DFT results

Compound; Space group; Case; Theory; Remark; Result
Ta₄NbW₁₁Ge₄Si₂₈; I4mm, tetragonal; -; DFT-HSE06; -; density of electronic states g(E) within roughly 0.4 eV on either side of the Fermi level 0.192 states/eV per atom
omega-Ti; -; Pt_Ti center (14-fold site), 1 out of 36; SG4; -; density of electronic states g(E) within roughly 0.4 eV on either side of the Fermi level 1.200 states/eV per atom
Ta₄FeRh; P4/mcc, tetragonal; -; r2SCAN-L; -; density of electronic states g(E) within roughly 0.4 eV on either side of the Fermi level 0.944 states/eV per atom
NiB; Cmcm; C substituting for B, 25% C; MS1; -; density of electronic states g(E) within roughly 0.4 eV on either side of the Fermi level 0.376 states/eV per atom
Y₂CoNi₃Ga₄; P-4m2, tetragonal; -; DFT-r2SCAN; -; density of electronic states g(E) within roughly 0.4 eV on either side of the Fermi level 0.641 states/eV per atom
NbIr; Pmma, orthorhombic; Cu_Nb center (site 2 of 2), 1 out of 12; DFT-r2SCAN; -; density of electronic states g(E) within roughly 0.4 eV on either side of the Fermi level 0.732 states/eV per atom
La₂Rh₄CuSn₃; P-4m2, tetragonal; neutral Sn_Rh center (site 3 of 3), 30 atoms per supercell; DFT-r2SCAN; -; density of electronic states g(E) within roughly 0.4 eV on either side of the Fermi level 0.518 states/eV per atom
Ti₃Ge; Pm-3n, cubic; -; DFT-PBEsol; -; density of electronic states g(E) within roughly 0.4 eV on either side of the Fermi level 1.395 states/eV per atom
SrLa₃Au₄; P4/mmm, tetragonal; neutral V_La center (site 3 of 3), 32 atoms per supercell; DFT-HSE06; -; density of electronic states g(E) within roughly 0.4 eV on either side of the Fermi level 0.649 states/eV per atom
quadruple perovskite LuFe₄Cu₃O₁₂; -; Ni_Cu center, 1 out of 6; DFT-PBEsol; -; "density of electronic states g(E) within roughly 0.4 eV on either side of the Fermi level 0.643 states/eV per atom; spin polarization P close to the Fermi level -37.09 %; net spin magnetization integrated over the cell 11.14 μ_B; maximum atom-resolved spin moment 1.242 μ_B"
Ti₄NbGa₃; I4/mmm, tetragonal; -; DFT-r2SCAN; -; density of electronic states g(E) within roughly 0.4 eV on either side of the Fermi level 0.543 states/eV per atom
Ti₅WMn₄; P4/mmm, tetragonal; neutral V_Ti center (8-fold site), 40 atoms per supercell; DFT-r2SCAN; doubtful: the cells may be in different spin or electronic states, so their differences needn't come from the stated change; density of electronic states g(E) within roughly 0.4 eV on either side of the Fermi level 0.909 states/eV per atom
CaLa₂Ru; C2/m, monoclinic; neutral Ru_La center (3-fold site), 24 atoms per supercell; DFT-HSE06; -; density of electronic states g(E) within roughly 0.4 eV on either side of the Fermi level 0.654 states/eV per atom
HfNi4Al3; P4/mmm; neutral Hf vacancy, 32-atom cell; MS0; -; density of electronic states g(E) within roughly 0.4 eV on either side of the Fermi level 0.567 states/eV per atom
Yb₂Ni₄AsP₃; Amm2, orthorhombic; -; DFT-PBEsol; doubtful: it relaxed to a cell whose proportions differ from the given one's by over 8%; "density of electronic states g(E) within roughly 0.4 eV on either side of the Fermi level 1.937 states/eV per atom; shear modulus (VRH average) 71.16 GPa; Young's modulus (Voigt–Reuss–Hill average) 182.4 GPa; highest Γ-point phonon frequency of the simulation cell 400.2 cm⁻¹; ΔE_mix vs. I4/mmm YbNi₂P₂ and I4/mmm YbNi₂As₂ 5.714 meV/atom; Voigt-Reuss-Hill Poisson ratio ν_VRH 0.282"
TaNb₄VC₃; P3m1, trigonal; neutral Ta_V center, 36 atoms per supercell; DFT-PBEsol; -; density of electronic states g(E) within roughly 0.4 eV on either side of the Fermi level 0.492 states/eV per atom